Simulation summary

Rb2MnIr3O12 (R-3m) / DFT (r2SCAN) / total spin magnetization with SOC: 1.57 μB per formula unit
Sr4Ir (Cmce) / r2SCAN+rVV10 / total spin magnetization with SOC: 0.26 μB per formula unit
CsUVCl6 (P312) / r2SCAN+U+rVV10 / total spin magnetization with SOC: 0.10 μB per formula unit
Y2AuAl3 (Cm) / DFT (r2SCAN) / total spin magnetization with SOC: 0.42 μB per formula unit
Bi2IrO6 (Pc) / DFT (r2SCAN) / total spin magnetization with SOC: 0.37 μB per formula unit
MgIr3(SO4)6 (R3) / DFT (r2SCAN) / total spin magnetization with SOC: 0.26 μB per formula unit
Ba2PtGa (R3m) / r2SCAN+rVV10 / total spin magnetization with SOC: 0.68 μB per formula unit
Ca15NiIr4O24 (C2) / r2SCAN+U / total spin magnetization with SOC: 1.51 μB per formula unit
Ti3Te4 (C2/m) / DFT (r2SCAN) / total spin magnetization with SOC: 3.98 μB per formula unit